First-principles data

According to r2SCAN, La₃Ni₉Si₂ (Immm) has a heat of formation of -0.39 eV per atom.
At the r2SCAN level, Al₂Ge₂In (P3̄m1) shows a heat of formation of 0.05 eV per atom.
According to r2SCAN+rVV10, Sb₄ScY₂Zr (P2/m) has a heat of formation of -1.17 eV per atom.
According to r2SCAN, Ir₄Mo₅Ni (P4/mmm) has a heat of formation of -0.22 eV per atom.
According to r2SCAN, BaGePt₂Sb (P2₁/m) has a heat of formation of -0.86 eV per atom.
According to r2SCAN, AlCoNb (P6̄2m) has a heat of formation of -0.34 eV per atom.
At the r2SCAN level, CsRbPdF6 (P3m1) shows a heat of formation of -2.34 eV per atom.
At the r2SCAN level, GeMn₂Ta (I4/mmm) shows a heat of formation of -0.08 eV per atom.